Simulation summary

[DFT (r2SCAN)] SrCaZnP2 in Cmc21: quadrupole coupling size (Ca) = 2.86 MHz, highest NQR line (Ca) = 0.614 MHz, field gradient Vzz (Zn) = 11.7 ×10²¹ V/m², field gradient's asymmetry (Zn) = 0.00, quadrupole coupling size (Zn) = 34.6 MHz, highest NQR line (Zn) = 10.4 MHz